Compound	Symmetry	Functional	Remark	Density [g/cm³]	Mean distance to the nearest neighbour [Å]	Lattice constant a [Å]	Lattice constant c [Å]	Mean distance from the Ni site to its 12 nearest neighbours [Å]
Mn2Fe3Ni3	R-3m	PBEsol	doubtful	9.100	2.398	2.438	48.23	2.462